{"compound": "CeCo4B4-type YRh4B4", "system": "r2SCAN-optimized geometry", "method": "PBEsol + Boltzmann transport with a constant mean free path", "remark": "the same calculation in r2SCAN missed its lab check", "ordinary low-field Hall coefficient RH for B ∥ a at 295 K (negative for electrons) [×10⁻¹⁰ m³/C]": -0.544, "normal Hall coefficient at 295 K in a weak magnetic field parallel to c (negative for n-type conduction) [×10⁻¹⁰ m³/C]": -2.91, "ordinary RH at 295 K (low-field limit, directional average, negative if electron-like) [×10⁻¹⁰ m³/C]": -1.33}
{"compound": "L12 Pd3Sn", "space_group": "Pm-3m", "system": "r2SCAN structure", "method": "r2SCAN+SOC + Boltzmann transport with a constant relaxation time", "remark": "the same calculation in r2SCAN missed its lab check on Hall coefficients for a constant mean free path", "295 K ordinary Hall coeff. (low field, − for electrons, + for holes) [×10⁻¹⁰ m³/C]": 40.6}
{"compound": "scandium platinum silicide (ScPtSi)", "space_group": "Pnma", "system": "structure optimized with r2SCAN, axes chosen so that c > a > b", "method": "r2SCAN + Boltzmann transport with a constant mean free path", "remark": "this method missed its lab check; so anisotropic that a polycrystal's value can lie far from the mean", "ordinary low-field Hall coefficient RH for B ∥ a at 295 K (negative for electrons) [×10⁻¹⁰ m³/C]": 3.93, "ordinary low-field Hall coefficient RH for B ∥ b at 295 K (negative for electrons) [×10⁻¹⁰ m³/C]": 2.14, "normal Hall coefficient at 295 K in a weak magnetic field parallel to c (negative for n-type conduction) [×10⁻¹⁰ m³/C]": 3.08, "ordinary RH at 295 K (low-field limit, directional average, negative if electron-like) [×10⁻¹⁰ m³/C]": 3.05}
{"compound": "BaCu2As2", "space_group": "I4/mmm", "system": "r2SCAN structure", "method": "r2SCAN + Boltzmann transport with a constant mean free path", "remark": "this method missed its lab check", "ordinary low-field Hall coefficient RH for B ∥ a at 295 K (negative for electrons) [×10⁻¹⁰ m³/C]": 1.02, "normal Hall coefficient at 295 K in a weak magnetic field parallel to c (negative for n-type conduction) [×10⁻¹⁰ m³/C]": 1.19, "ordinary RH at 295 K (low-field limit, directional average, negative if electron-like) [×10⁻¹⁰ m³/C]": 1.08}